Simulation summary

SiSSe [C2/m] / SevenNet-0+D3(BJ) (machine-learned potential) / lowest optical-branch frequency at the BZ center (negative for an imaginary mode) 64.39 cm-1
GaAl2B2As5 [R3m] / TPSS (remark: doubtful: it includes the strain energy of another functional's geometry) / ΔHf -0.07 eV atom⁻¹
Mg2ScAg3 [P4/mmm] / r²SCAN / unit-cell parameter a 3.318 Å / c-axis lattice parameter 10.19 Å / ρ_calc 6.173 g cm⁻³ / average distance from each atom to its closest neighbor 2.881 Å / average bond length from Mg to its 14 closest atoms 3.073 Å
PbCdSnS3 [P3m1], (0001)-plane biaxial strain: -0.75% / MS2 / average volume per atom 23.3 Å³/atom
CsIrTe2 [P-3m1] / r2SCAN+D3(BJ)-ATM (remark: doubtful) / electron effective mass m* 0.37 m₀
Ca2Pd3Si [R-3m] / HSE / ΔHf -0.91 eV atom⁻¹
SrCdBiF [P4/nmm], +2% uniaxial deformation along [110] / r²SCAN (remark: without LO-TO splitting) / highest-frequency Γ mode without LO–TO splitting 223 cm-1
V2Co [I4/mcm] / PET-OMat-S (machine-learned potential) (remark: without LO-TO splitting) / highest-frequency Γ mode without LO–TO splitting 374 cm-1
Nb2S [P4/nmm], +1% uniaxial deformation along [110] / r2SCAN+rVV10 / average volume per atom 17.2 Å³/atom
ZrTiMoPd [F-43m] / EAM (force field) / modulus of rigidity (Hill average) 38.31 GPa / Young's modulus (Voigt–Reuss–Hill average) 106.5 GPa / C11 177.9 GPa / C12 152.5 GPa / C44 76.89 GPa / Poisson's ratio νH in the Hill approximation 0.390
LaPtZnAl2 [I4mm], fixed SrPtZnAl2 cell / AM05+SOC / mean density of states in a window of roughly ±0.2 eV centred on EF 0.604 states/eV per atom
Sc5TiW2Zn4 [I4mm] / HSE12s / mean density of states in a window of roughly ±0.4 eV centred on EF 0.832 states/eV per atom
L12 Mn3Ge / HSE (remark: doubtful) / lowest optical-branch frequency at the BZ center (negative for an imaginary mode) 154.2 cm-1
PtAu2 [C2/m], +1.2% uniaxial deformation along [100] / HSE / mean density of states in a window of roughly ±0.2 eV centred on EF 0.340 states/eV per atom / total energy per atom referenced to zero strain 0.375 meV/atom / uniaxial tensile stress (negative in compression) 0.687 GPa
WMo [P4_2/mmc] / HSE / average volume per atom 15.9 Å³/atom
SrMg2In2 [I4/mmm] / r²SCAN / lowest optical-branch frequency at the BZ center (negative for an imaginary mode) 57.64 cm-1
NbVBr6 [I4/mmm] / BLYP / average volume per atom 36.9 Å³/atom
Ta3Pd [Pm-3n] / HSE (remark: without LO-TO splitting) / highest-frequency Γ mode without LO–TO splitting 267 cm-1
CaZnSn [P6_3mc] / HSE / computed energy band gap 0.00 eV
BaMg3S4 [P63/mmc] / SevenNet-0 (machine-learned potential) (remark: without LO-TO splitting) / highest-frequency Γ mode without LO–TO splitting 303 cm-1
TiMo2Pt [F-43m] / DFT-LDA / ΔHf -0.25 eV atom⁻¹
Ba4MgTe5 [R-3m] / DFT-LDA / average volume per atom 37.3 Å³/atom
RbBeP [P6_3/mmc] / r²SCAN / average volume per atom 22.4 Å³/atom
NiSnIn [Imma] / r²SCAN / mean density of states in a window of roughly ±0.2 eV centred on EF 0.442 states/eV per atom / free-carrier plasma energy averaged over all directions 6.100 eV / orientation-averaged ρλ product 11.40 10⁻¹⁶ Ω m²
Hf3Au2 [I4/mmm] / PET-OMAD-S (machine-learned potential) / C44 84.77 GPa / Poisson's ratio νH in the Hill approximation 0.303 / polycrystalline longitudinal sound velocity 3.578 km/s / polycrystalline transverse sound velocity 1.902 km/s / ΘD (elastic) 235.1 K
rock-salt ZrN [Fm-3m], -2.4% biaxial strain in the (111) plane / HSE (remark: without LO-TO splitting) / highest-frequency Γ mode without LO–TO splitting 536 cm-1
La3ZnAl3Si2 [P-62m] / r²SCAN / ΔHf -0.58 eV atom⁻¹
Sr2AuO2Cl [R-3m] / r2SCAN+D3(BJ) / average volume per atom 21.8 Å³/atom
Sr3InO [Pm-3m], (001)-plane biaxial strain: +2% / HSE / average volume per atom 28.5 Å³/atom
HgZnTe2 [P-4m2], (001)-plane biaxial strain: +3% / Stillinger-Weber (force field) / total energy per atom referenced to zero strain 10.64 meV/atom / mean in-plane stress σ∥ (positive = tensile) 1.802 GPa
AgAuSn8 [C222], (100)-plane biaxial strain: +2% / GGA-PBEsol / lowest optical-branch frequency at the BZ center (negative for an imaginary mode) 26.68 cm-1
CsKNaLuF6 [I-4] / r2SCAN+SOC / electron effective mass m* 0.51 m₀